{"formula": "Ba2 Li1 O3", "sg": "No. 71", "xc": "MACE-MPA-0 (machine-learned potential)", "volume [A^3/atom]": 17.6}
{"formula": "Ag1 O4 Ta1 Tl2", "sg": "No. 8", "xc": "TPSSh", "theoretical lowest direct bandgap [eV]": 3.202}
{"formula": "La2 O5 Se1", "sg": "No. 39", "xc": "TPSSh", "theoretical lowest direct bandgap [eV]": 4.623}
{"formula": "GaAl2As3", "sg": "I-4m2", "case": "+2.4% biaxial strain in the (110) plane", "xc": "GFN1-xTB (tight binding)", "volume [A^3/atom]": 22.9}
{"formula": "Al6 Ca1 Cu1", "sg": "No. 123", "xc": "r2SCAN meta-GGA", "electrical resistivity at 300 K [μΩ·cm]": 11.8}
{"formula": "Al1 B1 N2", "sg": "No. 115", "case": "+0.75% biaxial strain in the (110) plane", "xc": "DFT-LDA", "energy difference ΔE with respect to the unstrained lattice [meV atom⁻¹]": 1.314, "mean in-plane stress σ∥ (positive = tensile) [GPa]": 3.510}
{"formula": "Co1 Ni1 Si2 Zr1", "sg": "No. 119", "case": "+2% uniaxial strain along [001]", "xc": "HISS", "density of states within about 0.2 eV of the Fermi energy [states/eV per atom]": 0.223, "spin polarization near the Fermi level [%]": 14.93, "maximum atom-resolved spin moment [Bohr magnetons]": 1.631, "energy difference ΔE with respect to the unstrained lattice [meV atom⁻¹]": 3.571, "uniaxial stress (+ tensile, − compressive) [GPa]": 4.270}
{"formula": "thallium gallium sulfide (TlGaS2)", "sg": "No. 140", "xc": "PET-OMAD-S (machine-learned potential)", "remark": "without LO-TO splitting", "maximum zone-center phonon frequency (no LO-TO splitting) [cm-1]": 378}
{"formula": "H6 Lu1 Rh1", "sg": "No. 166", "xc": "revTPSS", "remark": "doubtful: the result may have an error that comes from the set-up or the analysis", "volume [A^3/atom]": 7.2}
{"formula": "Cu1 Mg1 Rh1 Sn1", "sg": "No. 216", "xc": "BEEF-vdW", "lowest optical-branch frequency at the BZ center (negative for an imaginary mode) [cm-1]": 99.81}
{"formula": "Sb4AlNAs4", "sg": "I-4", "case": "+1% uniaxial strain along [110]", "xc": "DFT-LDA", "density of states within about 0.2 eV of the Fermi energy [states/eV per atom]": 0.147, "energy difference ΔE with respect to the unstrained lattice [meV atom⁻¹]": 0.252, "uniaxial stress (+ tensile, − compressive) [GPa]": 0.363}
{"formula": "Cl2 Mn1 Zn1", "sg": "No. 12", "xc": "HSE06 hybrid DFT", "remark": "doubtful: it relaxed to a cell whose proportions differ from the given one's by over 8%", "volume [A^3/atom]": 30.4}
{"formula": "PdAu4Sn", "sg": "C2/m", "case": "+2.25% biaxial strain in the (010) plane", "xc": "r2SCAN meta-GGA", "remark": "without LO-TO splitting", "maximum zone-center phonon frequency (no LO-TO splitting) [cm-1]": 135}
{"formula": "Ti3Mo3AgAl", "sg": "R3", "xc": "PET-MAD-S 1.6 (machine-learned potential)", "volume [A^3/atom]": 15.7}
{"formula": "Al1 H6 Na1 Rb2", "sg": "No. 225", "xc": "LAK", "hole conductivity effective mass (directional harmonic mean) [m0]": 1.118}
{"formula": "Cd2 Se1 Te2 Zn1", "sg": "No. 156", "xc": "HSE06@PBE", "theoretical bandgap energy [eV]": 0.76}
{"formula": "Zr2MoPd", "sg": "P4/mmm", "xc": "HISS", "remark": "without LO-TO splitting", "maximum zone-center phonon frequency (no LO-TO splitting) [cm-1]": 236}
{"formula": "Ca1 Mg3", "sg": "No. 225", "xc": "HSE06 hybrid DFT", "density of states within about 0.2 eV of the Fermi energy [states/eV per atom]": 0.449, "mean Fermi velocity ⟨vF⟩ [10⁵ m/s]": 7.965}
{"formula": "Al2 B1 N3", "sg": "No. 36", "xc": "DFT (PBEsol)", "enthalpy of formation [eV atom⁻¹]": -1.32}
{"formula": "Ti3 W4", "sg": "No. 160", "xc": "DFT (PBEsol)", "elastic stiffness c33 [GPa]": 341.9, "elastic stiffness c44 [GPa]": 71.82, "νH": 0.339, "isotropic aggregate VP [km s⁻¹]": 4.931, "shear sound speed (polycrystalline) [km s⁻¹]": 2.435, "ΘD (elastic) [K]": 325.3}
{"formula": "As2 B1 In2 N1", "sg": "No. 8", "case": "on the lattice of In2BNP2", "xc": "DFT (PBEsol)", "lowest optical-branch frequency at the BZ center (negative for an imaginary mode) [cm-1]": 27.93}
{"formula": "TiSi4TaC6", "sg": "P3m1", "case": "+2.4% biaxial strain in the (10-10) plane", "xc": "r2SCAN meta-GGA", "remark": "doubtful: the average over energy may be far from the value at the Fermi level itself, and can even change the other way", "density of states within about 0.4 eV of the Fermi energy [states/eV per atom]": 0.177}
{"formula": "CsRbLi2Zn2O4", "sg": "C222", "case": "-1% uniaxial strain along [001]", "xc": "r²SCAN+D3(BJ)-ATM", "energy difference ΔE with respect to the unstrained lattice [meV atom⁻¹]": 0.547, "uniaxial stress (+ tensile, − compressive) [GPa]": -1.214}
{"formula": "Ca1 Lu1 Se1 Te1", "sg": "No. 160", "xc": "DFT (PBEsol)", "compression modulus [GPa]": 61}